Simulation summary

cubic CdS [F4̄3m], Ni at an interstitial site (Niᵢ) / r²SCAN with HSE06 band edges (remark: a lower state may be missing; a further charge may be stable) / highest stable charge state 2 e / lowest stable charge state 0.00 e
clausthalite (PbSe), Se-site P (P_Se) / DD-RSH-CAM (remark: this method missed its lab check) / highest stable charge state 0.00 e / lowest stable charge state -1 e
tetragonal GeO₂, N at an interstitial site (Nᵢ) / DD-RSH-CAM (remark: a lower state may be missing; a further charge may be stable; this method missed its lab check) / highest stable charge state 3 e
CdI2-type HfS₂, N at an interstitial site (Nᵢ) / r²SCAN+rVV10 with HSE06 band edges (remark: a lower state may be missing) / highest stable charge state 1 e / lowest stable charge state -1 e
Al₂SbAs [P4̄m2], Sb-site S (S_Sb), chemically ordered alloy / r²SCAN+rVV10 with HSE06 band edges (remark: this method missed its lab check) / highest stable charge state 1 e / lowest stable charge state 0.00 e
LiNbO3-type LiTaO₃, Pd at an interstitial site (Pdᵢ) / r²SCAN with HSE06 band edges (remark: a further charge may be stable; a lower state may be missing; the guest may have taken a host atom's site) / highest stable charge state 4 e / lowest stable charge state 0.00 e
luzonite Ga₃AlAs₄, Al-site Mn (Mn_Al), chemically ordered alloy / DD-RSH-CAM (remark: this method missed its lab check) / highest stable charge state 0.00 e / lowest stable charge state -1 e
rhombohedral Bi₂Te₃, Co at an interstitial site (Coᵢ) / DFT-HSE06 (remark: a lower state may be missing; a further charge may be stable; this method missed its lab check) / highest stable charge state 2 e / lowest stable charge state 0.00 e
Al₈SbAs₇ [F4̄3m], Al-site vanadium, ordered alloy, 16e, local environment 3As+1Sb, average bond 2.49 Å / r²SCAN with HSE06 band edges (remark: this method missed its lab check) / highest stable charge state 1 e / lowest stable charge state 0.00 e
HfZrO4 [Cmmm], Sr on Zr's site / DFT-HSE06 (remark: a further charge may be stable) / highest stable charge state 1 e / lowest stable charge state -2 e
In₃AlAs₄ [P4̄3m], In-site Sr (Sr_In), chemically ordered alloy / DFT-HSE06 (remark: a further charge may be stable; a lower state may be missing; not checked against measurements) / highest stable charge state 1 e / lowest stable charge state -1 e
cubic dysprosia, Fe dopant on a Dy site, 8a site, CN = 6 (O), d_avg = 2.28 Å / DFT-HSE06 (remark: a charge may not be stable; the carriers may be the host's own; this method missed its lab check) / highest stable charge state 3 e
ceria (CeO2) [Fm-3m], Ca on Ce's site / DD-RSH-CAM (remark: a further charge may be stable) / highest stable charge state 2 e / lowest stable charge state -2 e
rhombohedral LaAlO3 [R-3c], Sr on La's site / DD-RSH-CAM (remark: a lower state may be missing; a further charge may be stable; this method missed its lab check) / highest stable charge state 1 e / lowest stable charge state -1 e
tetragonal HfO₂, Hf-site Ni (Ni_Hf) / r²SCAN with HSE06 band edges (remark: a further charge may be stable; this method missed its lab check) / highest stable charge state 6 e / lowest stable charge state -4 e
galena (PbS), Pb-site Ga (Ga_Pb) / r²SCAN+rVV10 with HSE06 band edges (remark: this method missed its lab check) / highest stable charge state 1 e / lowest stable charge state -1 e
MgZn₃Se₄ [P4̄3m], Mg-site Ru (Ru_Mg), chemically ordered alloy / r²SCAN with HSE06 band edges / highest stable charge state 2 e / lowest stable charge state -1 e
InAlP2 [P-4m2], vanadium (V, which isn't a vacancy) on In's site / DFT-HSE06 (remark: this method missed its lab check) / highest stable charge state 0.00 e / lowest stable charge state -1 e
Ge₄SeS₃ [P1̄], Si at an interstitial site (Siᵢ), chemically ordered alloy / r²SCAN+rVV10 with HSE06 band edges (remark: a charge may not be stable; a lower state may be missing; a further charge may be stable) / highest stable charge state 4 e
MgZnO₂ [Pmc2₁], Pd at an interstitial site (Pdᵢ), chemically ordered alloy / r²SCAN with HSE06 band edges (remark: a lower state may be missing; a further charge may be stable) / highest stable charge state 3 e / lowest stable charge state 0.00 e
Zn₄SeS₃ [P4̄3m], Se-site H (H_Se), chemically ordered alloy / r²SCAN with HSE06 band edges (remark: this method missed its lab check) / highest stable charge state 1 e / lowest stable charge state -1 e
Si₂CN₄ [Aea2], C-site Y (Y_C) / DD-RSH-CAM (remark: a further charge may be stable; this method missed its lab check) / highest stable charge state 3 e / lowest stable charge state -1 e
rutile MgF₂ [P4₂/mnm], Mg-site Cd (Cd_Mg) / r²SCAN with HSE06 band edges (remark: a further charge may be stable) / highest stable charge state 0.00 e / lowest stable charge state -2 e
In₄AsP₃ [P4̄3m], K at an interstitial site (Kᵢ), chemically ordered alloy / DD-RSH-CAM (remark: a lower state may be missing; this method missed its lab check) / highest stable charge state 1 e / lowest stable charge state 0.00 e